Crystal	Space group	Case	Theory	Remark	Ionization energy [eV]
Sb2S2Te	R3m, No. 160	sheet, number of layers: 2	PBEsol+D3(BJ)-ATM	doubtful	4.36
Rb3AuI2 (100) surface	I4/mmm, No. 139	5.1 Å thick	PBEsol	-	5.13
CuC4N2H4Cl2	-	Hg substituting for Cu in a sheet, 1 in 4	SCAN+rVV10	-	6.03
thallium fluoride (TlF)	-	(010) film, around 9 angstroms thick, outermost thallium swapped out for potassium	HSEsol	-	5.42
BiAsS3	Pnma	(010) surface, 3.8 Å film	r²SCAN	-	5.73
VSn3SSe7	Pm, No. 6	sheet, number of layers: 2	r2SCAN+D3(BJ)	-	5.92
CdI2	-	sheet	PBEsol	-	6.28
ordered Mg0.5Zn0.5S (001) surface	Pnma, No. 62	13.7 Å thick	PBEsol	-	5.85
Si3Ge2Sn (010) surface	Cm, No. 8	hydrogen-terminated film, 6.0 Å thick	r²SCAN	-	4.83
BaGaAlTe4 (100) surface	P4/nbm, No. 125	12.6 Å thick	BEEF-vdW	-	5.66
chalcopyrite BeGeN2 (110) surface	-	7.4 Å thick	HSE12	-	6.88
Ag2In2GeO6 (110) surface	C2/m, No. 12	9.4 Å thick	r2SCAN+D3(BJ)-ATM	-	4.99
CsTlZn2Sb2 (11-20) surface	P-3m1, No. 164	11.3 Å thick	PBEsol	-	3.55
Mg2RuH6 (111) surface	Fm-3m, No. 225	15.2 Å thick	HSE12	-	6.44
WReS4	P-1, No. 2	sheet, number of layers: 2	rev-vdW-DF2	-	5.85
Na2TlAs (010) surface	P2_1/m, No. 11	6.8 Å thick	PBEsol	-	3.62
ordered Hf0.8Zr0.2Se2	C2/m, No. 12	sheet, 1 ML	TM	-	5.65
MgGeF4	P1	sheet, 1 layer	LDA	-	7.31
SrCaSi (110) surface	F-43m, No. 216	12.9 Å thick	HSE12s	-	3.28
Sr2PtNiO6 (11-20) surface	R-3, No. 148	8.3 Å thick	HSEsol	-	6.54
TaAlN2 (11-20) surface	P3m1, No. 156	6.2 Å thick	HSEsol	-	3.96
silver aluminum selenide (AgAlSe2)	R-3m, No. 166	(11-20) surface plane, 3.7 Å thick	LDA	-	6.17
ordered Cs0.2Rb0.8Br (010) surface	Immm, No. 71	10.4 Å thick	SCAN+rVV10	-	6.04
BaAu2SnS4	I222	(010) surface, 11.5 Å film	PBEsol+D3(BJ)	-	6.00